With DFT-PBE, we obtain for TaPtSi (space group P21/m, no. 11) a mass per unit volume of 14.53 g/cm^3, a decomposition energy (negative if stable) of 29 meV per atom, an E_coh of 6.76 eV atom⁻¹ and a density of states at the Fermi energy of 0.56 per eV per atom. With r²SCAN+rVV10, we obtain for K5GaTi2O8 (space group P-1) (no spin) a mass per unit volume of 2.66 g/cm^3 and an E_coh of 4.89 eV atom⁻¹. Calculations on LuYO2I2 (space group Pmma, no. 51) with r²SCAN+rVV10 yield a mass per unit volume of 6.59 g/cm^3, a decomposition energy (negative if stable) of 1 meV per atom and an E_coh of 5.92 eV atom⁻¹. With DFT (r2SCAN), we obtain for Cs2CuScBr6 (space group Fm-3m, no. 225) a mass per unit volume of 4.57 g/cm^3, a decomposition energy (negative if stable) of 44 meV per atom and an E_coh of 3.42 eV atom⁻¹. With DFT (r2SCAN), we obtain for GdRe2SiC (space group Cmcm, no. 63) a mass per unit volume of 12.10 g/cm^3, a decomposition energy (negative if stable) of -35 meV per atom, an E_coh of 6.79 eV atom⁻¹ and a density of states at the Fermi energy of 0.44 per eV per atom. With r²SCAN+U, we obtain for MnFeF4 (space group P2/m, no. 10) a mass per unit volume of 4.05 g/cm^3. Calculations on Ni3Sn4 (space group C2/m) with DFT (r2SCAN) yield a mass per unit volume of 8.71 g/cm^3, a decomposition energy (negative if stable) of 7 meV per atom, an E_coh of 4.03 eV atom⁻¹ and a density of states at the Fermi energy of 0.39 per eV per atom. Experiment gives it a density of 8.65 g/cm³ (298 K). Calculations on Cs2HgPdF6 (space group Fm-3m, no. 225) with DFT (r2SCAN) yield a mass per unit volume of 6.34 g/cm^3, a decomposition energy (negative if stable) of 10 meV per atom and an E_coh of 3.28 eV atom⁻¹. With DFT (r2SCAN), we obtain for Pt3Sn4 (space group P63/mmc, no. 194) a mass per unit volume of 11.06 g/cm^3, an E_coh of 4.79 eV atom⁻¹ and a density of states at the Fermi energy of 0.30 per eV per atom. Calculations on CoVO4 (space group Cmcm, no. 63) with r²SCAN+U yield a mass per unit volume of 4.52 g/cm^3 and a decomposition energy (negative if stable) of 39 meV per atom. Calculations on caesium tetrachloroaurate (space group C2/c, no. 15) with r²SCAN+rVV10 yield a mass per unit volume of 4.34 g/cm^3 and an E_coh of 2.85 eV atom⁻¹. Experimentally, it has a density of 4.118 g/cm³ (monoclinic). With DFT (r2SCAN), we obtain for EuYON (space group P4/mmm, no. 123) a mass per unit volume of 7.36 g/cm^3, a decomposition energy (negative if stable) of 12 meV per atom, an E_coh of 5.97 eV atom⁻¹ and a density of states at the Fermi energy of 0.37 per eV per atom. With r²SCAN+rVV10, we obtain for LaMnSb2 (space group P4/nmm, no. 129) a mass per unit volume of 6.89 g/cm^3, a decomposition energy (negative if stable) of 16 meV per atom, an E_coh of 4.18 eV atom⁻¹ and a density of states at the Fermi energy of 0.24 per eV per atom. With DFT (r2SCAN), we obtain for K2NaIrO6 (space group Fm-3m, no. 225) a mass per unit volume of 4.56 g/cm^3 and an E_coh of 3.82 eV atom⁻¹. Calculations on KSi3O2N3 (space group R3, no. 146) with DFT (r2SCAN) yield a mass per unit volume of 3.40 g/cm^3, a decomposition energy (negative if stable) of 185 meV per atom and an E_coh of 5.55 eV atom⁻¹. With DFT (r2SCAN), we obtain for SrY2H6 (space group P-3m1, no. 164) a mass per unit volume of 3.85 g/cm^3, a decomposition energy (negative if stable) of 44 meV per atom, an E_coh of 3.38 eV atom⁻¹ and a density of states at the Fermi energy of 0.30 per eV per atom.